DFT results

Formula; Case; Method; Remark; Result
amorphous SiO2 (4.1 OH/nm²); "etch step (*O)SiF3 + HCl(g) → *OH + SiClF3(g) (HCl breaking the last Si-O back bond; once the site has reacted with 2 HF), initial Si site coordination: 3 F at 1.56/1.57/1.57 Å + 1 O at 1.60 Å, A_cell = 1.45 nm²"; transition-state theory on RPBE//r2SCAN+rVV10; "r2SCAN+rVV10 missed its lab check on barriers; one patch of a glass that a learned potential made; one site of one small amorphous model; the surface is metastable, as it has a lower form"; "log10 of the rate of passing over the activation barrier in s⁻¹ per available site, gas reactant at 1 Torr, 25 °C -20.3; log10 of the rate of passing over the activation barrier in s⁻¹ per available site, gas reactant at 1 Torr, 250 °C -10.7; log10 of the rate of passing over the activation barrier in s⁻¹ per available site, gas reactant at 1 Torr, 600 °C -5.6"
Si(100)-(2×1), with one Cl on each dimer atom; "etch step (*O)(*Si)(*SiCl)SiCl + Cl2(g) → (*O)(*Si)SiCl2 + *SiCl2 (Cl2 breaking the Si-Si dimer bond; O inserted in one of its back bonds), 1.18 nm² cell"; transition-state theory on HSE06-D3(BJ)//r2SCAN+rVV10 with a ωB97M-V cluster correction; "r2SCAN+rVV10 missed its lab check on barriers; a lower path may exist"; "log₁₀[r(1 Torr, 25 °C)/s⁻¹] for reaction from the gas phase (r per free site) -12.3; log₁₀[r(1 Torr, 250 °C)/s⁻¹] for reaction from the gas phase (r per free site) -5.9; log₁₀[r(1 Torr, 600 °C)/s⁻¹] for reaction from the gas phase (r per free site) -2.4; log base 10 of the per-second reaction rate constant of the adsorbed species at 25 °C -5.1; log base 10 of the per-second reaction rate constant of the adsorbed species at 250 °C 2.2"
2×1-reconstructed Ge(001), otherwise Cl-terminated; reaction SiH2Cl2(g) → SiH2Cl* + Cl* (dissociative adsorption) at the two atoms of one dimer (bare Ge and bare Ge), surface cell area 2.56 nm²; transition-state theory on RPBE//r2SCAN+rVV10; r2SCAN+rVV10 missed its lab check on barriers; "log10 of the gas-surface reaction rate in s⁻¹ per free site at a reactant gas pressure of 1 Torr and 300 °C -6.0; log10 of the gas-surface reaction rate in s⁻¹ per free site at a reactant gas pressure of 1 Torr and 400 °C -4.9; log10 of the gas-surface reaction rate in s⁻¹ per free site at a reactant gas pressure of 1 Torr and 500 °C -4.1"
otherwise H-covered 4H-SiC(11-20); "reaction H2(g) + Cl* → H* + HCl(g) (exchange with a surface group; the two bonds swap partners) at a surface Si atom, a neighbouring C bears H, 1.07 nm² cell"; transition-state theory on RPBE//r2SCAN+rVV10; not checked against measurements; "log10 of the gas-surface reaction rate in s⁻¹ per free site at a reactant gas pressure of 1 Torr and 1100 °C -4.4; log10 of the gas-surface reaction rate in s⁻¹ per free site at a reactant gas pressure of 1 Torr and 1350 °C -3.0; log10 of the gas-surface reaction rate in s⁻¹ per free site at a reactant gas pressure of 1 Torr and 1600 °C -2.0"
2×1-reconstructed Si(001), otherwise Cl-terminated; "reaction C2H4(g) → C2H4* (addition to dangling bonds; one C atom bonds to each site) at the two atoms of one dimer (bare Ge and bare Ge), surface cell area 2.36 nm²"; transition-state theory on RPBE//r2SCAN+rVV10; r2SCAN+rVV10 missed its lab check on barriers; "log10 of the gas-surface reaction rate in s⁻¹ per free site at a reactant gas pressure of 1 Torr and 400 °C 0.8; log10 of the gas-surface reaction rate in s⁻¹ per free site at a reactant gas pressure of 1 Torr and 600 °C 1.0; log10 of the gas-surface reaction rate in s⁻¹ per free site at a reactant gas pressure of 1 Torr and 800 °C 1.2; log10 of the gas-surface reaction rate in s⁻¹ per free site at a reactant gas pressure of 1 Torr and 1000 °C 1.3"
uncovered monoclinic HfO2 (001); etch step CCl4(g) → CCl3 (near the surface, with no covalent bond to it) + Cl (on 2 Hf), where the CCl3 is held as a cation (CCl4 breaking its C-Cl bond), surface unit cell of 1.06 nm²; transition-state theory on HSE06-D3(BJ)//r2SCAN+rVV10; "not checked against measurements; the surface is metastable, as it has a lower form"; "log10 of the rate of passing over the activation barrier in s⁻¹ per available site, gas reactant at 1 Torr, 25 °C -1.1; log10 of the rate of passing over the activation barrier in s⁻¹ per available site, gas reactant at 1 Torr, 250 °C 0.2; log10 of the rate of passing over the activation barrier in s⁻¹ per available site, gas reactant at 1 Torr, 600 °C 1.0; log10 of the kinetic constant in s⁻¹ for the adsorbed molecule passing over the barrier at 25 °C -0.6; log10 of the kinetic constant in s⁻¹ for the adsorbed molecule passing over the barrier at 250 °C 5.1; log10 of the kinetic constant in s⁻¹ for the adsorbed molecule passing over the barrier at 600 °C 8.1"
β-phase Si3N4 (0001) surface functionalized with NH2 at 6.0 groups/nm² and NH at 6.0 groups/nm²; "etch step (*N)2SiF2 + MeOH(g) → (*N)SiF2(OCH3) + *NH (MeOH breaking the Si-N back bond; once the site has reacted with 1 HF; the site also has a dative bond to *NH2), 1.50 nm² supercell"; transition-state theory on rev-vdW-DF2//r2SCAN+rVV10; r2SCAN+rVV10 missed its lab check on barriers; "log₁₀[r(1 Torr, 25 °C)/s⁻¹] for reaction from the gas phase (r per free site) -22.3; log₁₀[r(1 Torr, 250 °C)/s⁻¹] for reaction from the gas phase (r per free site) -12.6; log₁₀[r(1 Torr, 600 °C)/s⁻¹] for reaction from the gas phase (r per free site) -7.3; log base 10 of the per-second reaction rate constant of the adsorbed species at 25 °C -20.7; log base 10 of the per-second reaction rate constant of the adsorbed species at 250 °C -7.3; log base 10 of the per-second reaction rate constant of the adsorbed species at 600 °C -0.2"
clean Cu(111) slab; etch step CH3Cl(g) → CH3 (on 3 Cu) + Cl (on 3 Cu) (CH3Cl breaking its C-Cl bond), surface unit cell of 0.88 nm²; transition-state theory on r2SCAN+rVV10; not checked against measurements; "log10 of the rate of passing over the activation barrier in s⁻¹ per available site, gas reactant at 1 Torr, 25 °C -0.7; log10 of the rate of passing over the activation barrier in s⁻¹ per available site, gas reactant at 1 Torr, 250 °C 1.1; log10 of the rate of passing over the activation barrier in s⁻¹ per available site, gas reactant at 1 Torr, 600 °C 2.4; log10 of the kinetic constant in s⁻¹ for the adsorbed molecule passing over the barrier at 25 °C 2.5; log10 of the kinetic constant in s⁻¹ for the adsorbed molecule passing over the barrier at 250 °C 7.2; log10 of the kinetic constant in s⁻¹ for the adsorbed molecule passing over the barrier at 600 °C 9.7"